First-principles data

Ge2SbGaTe4Se in P3m1 by rVV10 -> V/N 28.9 Å³ per atom
FeRh (iron rhodium), slab model of the (110) surface, approximately 8 Å thick, with Ti on the outermost Fe sites by GGA-PBEsol -> computed E_gap 0.00 eV
InGaNSb in R3m, (11-20) surface, 9.7 Å film by PET-OMat-S (machine-learned potential) -> specific surface energy 0.22 J/m^2
Re1 S3 Te1 W1 in P2₁/m, No. 11 by rVV10 -> E_form -0.44 eV atom⁻¹
ordered Hf₀.₂₅Zr₀.₅Ti₀.₂₅Si in Pm, No. 6, Mo on the Zr site (site 1 of 2), 1 in every 8 substituted by MACE-MPA-0 (machine-learned potential) -> substitution energy 1.50 eV
Nb1 P1 S1 in Immm, No. 71, neutral Nb vacancy, calculated in a cell of 30 atoms by GGA-PBEsol -> average outward displacement of the defect's nearest neighbors -0.019 angstrom, maximum host-atom displacement Δr_max 0.095 angstrom
fluorite-type AuIn₂, (110) surface plane, film thickness 6.9 Å by GGA-PBEsol -> E_vac − E_F 4.22 eV
Cr1 Na1 Se2 in R3̄m, No. 166, (112̄0) surface plane, film thickness 7.3 Å by DFT-LDA -> magnetic moment per atom 0.75 μ_B/atom
WN in P63mc by optB88-vdW -> computed E_gap 0.00 eV
ordered Ta₀.₇₅Nb₀.₂₅NO in P1, No. 1 by GGA-PBEsol -> average distance from Nb to its 7 nearest neighbors 2.089 angstrom
As2 O1 Ti2 in Cmcm, No. 63 by MACE-MPA-0 (machine-learned potential) -> θ_D from the mean sound velocity 234.7 K
ordered RbLiSe₀.₅S₀.₅ in P2₁/m, No. 11, neutral Se vacancy, supercell size: 24 atoms, reference: pure elements by GGA-PBEsol -> energy of formation 4.42 eV
B4 Ir1 Mn1 in Pmm2, No. 25, (110) surface plane, film thickness 4.8 Å by GGA-PBE (remark: doubtful) -> specific surface energy 2.02 J/m^2
Zr2N in P42/mnm, (001) surface, 8.2 Å film by vdW-DF-cx (remark: doubtful: it includes the strain energy of another functional's geometry) -> specific surface energy 2.58 J/m^2
pyrite-type platinum diantimonide in Pa3̄, No. 205, neutral Pt vacancy, 24-atom host supercell, Pt-rich regime by GGA-PBEsol -> energy of formation 3.25 eV
Rb2PtI6 in Fm-3m, neutral I vacancy, 36-atom cell by LAK -> total magnetization of the cell 1 μB, largest atomic spin magnetic moment 0.383 μB
O9 Sn1 Sr3 Zr2 in Cmmm, No. 65 by GGA-PBE -> maximum zone-centre phonon frequency ω_max of the modelled cell 788.6 cm^-1
Al1 Pt1, slab model of the (110) surface, approximately 13 Å thick, with Ge on the outermost Al sites by GGA-PBE -> E_vac − E_F 4.61 eV
MoTe₂ (molybdenum ditelluride), W on the Mo site in a sheet, 1 in every 12 substituted by HSE -> VBM depth below vacuum 5.21 eV
HfZrO4 in P-4m2, Cu substituting for Zr, 1 in 4 by PET-OMat-S (machine-learned potential) -> substitution energy 11.31 eV
Na2HgO2 in I4/mmm, (100) surface, 6.9 Å film by GGA-PBE -> specific surface energy 0.50 J/m^2
InN (indium nitride), (112̄0) surface plane, film thickness 5.3 Å by GGA-PBE (remark: doubtful: it includes the strain energy of another functional's geometry) -> specific surface energy 1.32 J/m^2
α-tungsten disilicide, (001) surface plane, film thickness 11.7 Å by r2SCAN+SOC (remark: doubtful: it includes the strain energy of another functional's geometry) -> specific surface energy 2.68 J/m^2
Al10 Mo1 Nb1 in P312, No. 149, neutral Al vacancy (site 3 of 5), calculated in a cell of 36 atoms by rev-vdW-DF2 -> density of states within about 0.4 eV of the Fermi energy 0.320 states/eV per atom